First-principles data

According to MACE-MPA-0 (machine-learned potential), Ta2HfSiC4 [P3m1] has a lowest optical-branch frequency at the BZ center (negative for an imaginary mode) of 36.14 1/cm.

According to DFT-PBEsol, In3Al2P2As3 [Imm2] has a lowest optical-branch frequency at the BZ center (negative for an imaginary mode) of 44.31 1/cm.